With PBE0-D3(BJ), we obtain for the gas-phase reaction LaCl2Br → LaCl2 + Br (remark: not checked against measurements) a bond dissociation enthalpy (BDE) at 298 K of 449.9 kJ mol⁻¹ and a ΔS(298 K, 1 bar) for the reaction of 121 J/(mol K).
With ωB97M-V/C-PCM//B3LYP-D4, we obtain for the aqueous cleavage of the Si-N bond of SiCl(OH)2-NHSiH3 (a cluster model of nitride with leftover Cl) by HF2⁻ (3 further explicit waters, etchant at 1 mol/L) (remark: this method missed its lab check) a G(reactant complex) − G(separated reactants) at 25 °C of 3.7 kJ mol⁻¹ and a G(product complex) − G(separated reactants) at 25 °C of -58.7 kJ mol⁻¹.
With ωB97X-D3(BJ), we obtain for gaseous AlCpCl2 (name: dichloro(cyclopentadienyl)aluminium) a zero-point energy of 2.410 eV.
With r2SCAN, we obtain for an O atom (bonded to 2 In and 1 Ga; 2.74 Å from the defect) at an O vacancy (charge +2; the missing O was bonded to 1 In, 1 Ga and 1 Zn; nearest metals In at 2.1 Å, Ga at 2.3 Å, Zn at 2.4 Å, In at 3.0 Å and In at 3.4 Å) in glassy InGaZnO₄ (remark: such values missed their lab check; a learned potential made the glass) an oxygen-17 quadrupolar coupling C_Q of 3.03 MHz and an EFG tensor asymmetry of 0.58.